## wurtzite gallium nitride (#186), complex formed by a N vacancy and Sn at the Ga position (V_{N}–Sn_{Ga}), charge +1, spin 1/2, about C1 symmetry, nucleus: Ga with 4 N at 1.93 to 1.95 Å, 6.51 Å from the atom with the most spin
PBEsol on HSE06 geometries results
remark: the isotropic part lacks core polarization
isotropic ⁶⁹Ga hyperfine coupling a: 61.7 MHz
axial ⁶⁹Ga hyperfine coupling b (A∥ = a + 2b): 2.14 MHz